Simulation summary

Q: What does DFT (r2SCAN) give for Hf2NiPd (C2/m)?
A: The elastic constant (C46) is -34.1 GPa.

Task: estimate the DFT (r2SCAN) result for monoclinic GaNi2P (P2_1/c, No. 14).
Answer: plasma frequency 3.91 eV, rms Fermi velocity 4.78 ×10⁵ m/s, resistivity times mean free path 16.2 ×10⁻¹⁶ Ω m², lowest plasma frequency 3.55 eV, highest plasma frequency 4.52 eV and resistivity times mean free path along best axis 11.9 ×10⁻¹⁶ Ω m²

Q: What does DFT (r2SCAN) give for BaSrZnO3 (Cmcm)?
A: The energy above hull is 88 meV/atom, the cohesive energy is 4.72 eV/atom and the density is 5.26 g/cm³.

Task: estimate the DFT (r2SCAN) result for orthorhombic Au5Sc (Cmmm, No. 65).
Answer: width of hyperbolic range 0.00 eV and mean interband ε2 from 800 to 2500 nm 33

Q: What does r²SCAN+rVV10 shifted to the HSE06 gap give for rhombohedral Ra2PI (R-3m, No. 166)?
A: The calculated onset above band gap is 0.04 eV, the onset of direct absorption at 10 per μm is 2.71 eV, the direct absorption at 589 nm is 3.0 per μm and the efficiency of an ideal solar cell 0.5 μm thick by direct absorption is 22.7 %.

Q: What does DFT (r2SCAN) give for Gd5YN6 (C2/m)?
A: The calculated whole band gap of the insulating spin is 1.25 eV.

Task: estimate the DFT (r2SCAN) result for monoclinic Ni8GeAs2 (C2/m, No. 12).
Answer: states at the Fermi level 0.57 per eV per atom

Q: What does r²SCAN+rVV10 shifted to the HSE06 gap give for monoclinic ZnN2H4Te (P2_1, No. 4)?
A: The onset of direct absorption at 1 per μm is 3.38 eV, the calculated onset above band gap is 0.01 eV, the onset of direct absorption at 10 per μm is 4.16 eV, the direct absorption at 589 nm is 0.00 per μm and the efficiency of an ideal solar cell 0.5 μm thick by direct absorption is 1.7 %.